Simulation summary

compound & space group & theory & high-frequency dielectric constant ε∞ (r2SCAN) \\
\hline
SiTeS & P21/c & r2SCAN & 5.14 \\
TlCu7Ga8O16 & P1, No. 1 & r2SCAN & 4.99 \\
Sr6CaSn(BO3)6 & R-3, No. 148 & r2SCAN & 3.01 \\
BaGe(PO4)2 & P-3 & r2SCAN & 2.92 \\
MgSn2O3 & Pnma, No. 62 & r2SCAN & 6.44 \\
Ca3PdP2 & Pnma, No. 62 & r2SCAN & 11.25 \\
Cd2GeSiAs4 & I-4, No. 82 & r2SCAN & 12.85 \\
SrBiO2Cl & Cmcm, No. 63 & r2SCAN & 3.94 \\
Cd4OS3 & Pmn21, No. 31 & r2SCAN & 5.54 \\
CaMg2Bi2 & P-3m1, No. 164 & r2SCAN & 10.78 \\
BaHfN2 & P4/nmm & r2SCAN & 6.49 \\
Rb2Ag2ZrS4 & C222, No. 21 & r2SCAN & 4.41 \\
Na2GeSe3 & P21/c, No. 14 & r2SCAN & 4.89 \\
MgZnS2 & I-42d, No. 122 & r2SCAN & 4.50 \\
Ga3AlO6 & R-3 & r2SCAN & 3.73 \\
SrHf(BO3)2 & R-3, No. 148 & r2SCAN & 3.13 \\
Sb2OF8 & C2/c, No. 15 & r2SCAN & 2.41 \\
KHoSe2 & R-3m, No. 166 & r2SCAN & 5.03 \\
Mg2HgSe3 & Cmc21 & r2SCAN & 5.51 \\
CuBC4N4 (copper(I) tetracyanoborate) & P-43m, No. 215 & r2SCAN & 3.00 \\
KInTe2 & I4/mcm & r2SCAN & 6.87 \\
Ag2VO2(AsO4) & P-1, No. 2 & r2SCAN & 4.77 \\
LiMg6ScO8 & P4/mmm & r2SCAN & 3.29 \\
orthorhombic lead bismuth niobate & - & r2SCAN & 5.83 \\
MgZnO2 & Pna21, No. 33 & r2SCAN & 3.38 \\
AlTaO4 (aluminium tantalate) & Pbcn, No. 60 & r2SCAN & 4.49 \\
CdZnSi2As4 & I-4, No. 82 & r2SCAN & 11.29 \\
TlGaTe2 (thallium gallium telluride) & I4/mcm, No. 140 & r2SCAN & 11.72 \\
Ge8Si15CS48 & P1, No. 1 & r2SCAN & 5.29 \\
Sr2MgTeO6 & C2/m, No. 12 & r2SCAN & 3.46 \\
Zn3WN4 & Pmn21 & r2SCAN & 6.34 \\
InSnCl3 & R-3, No. 148 & r2SCAN & 4.45 \\